- β-Si3N4(0001) with 6.0 F and 6.0 NH per nm², ligand transfer F* + In(CH3)3 → CH3* + InF(CH3)2, which hands CH3 to a top Si atom (originally bonded to 3 N and 1 F), 1.50 nm² cell: r²SCAN+rVV10 length of the C–Si bond formed in the reaction, in the product geometry 1.86 Å